DFT results

compound & case & theory & remark & segregation energy from the ninth atomic layer to the sixth atomic layer (negative if favourable) [eV] \\
\hline
clean Si(001)-2×1 with its top two layers of Ge & neutral S atom on Si's site, 2.36 nm² slab cell & HSE06-D3(BJ)//r2SCAN+rVV10 & r2SCAN+rVV10 missed its lab check; includes a rearrangement of the surface; its electronic state is in doubt; may include the trapping of the dopant's carrier; the dopant has lost some of that site's bonds & -0.28 \\